Within r²SCAN, an O atom (bonded to 1 Ga and 2 Zn; 3.33 Å from the defect) at an O vacancy holding one H (charge +1; as H on metal; the missing O was bonded to 2 Ga and 2 Zn; nearest metals Ga at 1.8 Å, Ga at 1.9 Å, Zn at 2.6 Å, Zn at 3.3 Å and Zn at 3.6 Å) in low-density amorphous InGaZnO4 (5.24 g/cm³) (remark: such values missed their lab check; a learned potential made the glass) is found to have a quadrupole coupling C_Q of ¹⁷O of -3.34 MHz and a field-gradient asymmetry η of 0.86.